| Compound | Symmetry | Case | Theory | Remark | Result |
|---|---|---|---|---|---|
| LuFe4Ge2 | P42/mnm | (100) surface, 3.5 Å film | hybrid DFT (HSE06) | - | density of states within about 0.2 eV of the Fermi energy 0.366 states/eV per atom; electron spin polarization in an energy window around E_F -13.49 %; largest atomic spin magnetic moment 3.027 μB |
| orthorhombic Sb₂Sr₂Zn | #36 | (100) slab, 9.2 Å film | r²SCAN+D3(BJ)-ATM | - | specific surface energy 0.86 J m-2 |
| tetragonal NbSc₂Si₂ | #127 | (100) slab, 13.7 Å film | optPBE-vdW | - | WF 3.78 eV |
| monoclinic Bi₂GaIn₆ | #12 | (001) slab, 7.9 Å film | DFT (r2SCAN) | - | mean distance to the closest neighbouring atom 3.113 Å; separation of the film's two opposite outermost atomic planes 5.290 Å; min. internuclear distance 3.067 Å |
| rhombohedral CoLa₆PtRh₂ | #146 | neutral point defect Co_Rh (next to 6 La and 1 Pt), 30-atom cell | DFT-PBEsol | - | density of states within about 0.4 eV of the Fermi energy 0.760 states/eV per atom |
| tetragonal GeNiPd | #129 | neutral point defect Ge_Ni, 24-atom cell | DFT (r2SCAN) | - | density of states within about 0.4 eV of the Fermi energy 0.432 states/eV per atom |
| cubic CuHfInPd | #216 | - | DFT-PBEsol | - | volume per atom 16.5 A^3/atom |
| monoclinic CrNa₂ScSe₄ | #10 | - | HISS | - | calculated widest gap in the density of states around E_F 1.563 eV; calculated HOMO-LUMO gap 1.563 eV; largest atomic spin magnetic moment 3.231 μB |
| Ta2GaC MAX phase | P63/mmc | - | hybrid DFT (HSE06) | - | density of states within about 0.4 eV of the Fermi energy 0.286 states/eV per atom |
| Ca6RuO8 | I4/mmm | neutral Ru-on-Ca antisite, 30-atom cell, from the pure elements | BEEF-vdW | doubtful: it includes the strain energy of another functional's geometry | formation enthalpy 5.66 eV |
| trigonal Bi₂Sr₃ | #164 | (112̄0) slab, 11.2 Å film | PET-OMAD-S (machine-learned potential) | - | specific surface energy 0.47 J m-2 |
| In3PAs2 | Imm2 | (100) surface, 4.3 Å film | DFT-PBEsol | - | specific surface energy 0.49 J m-2 |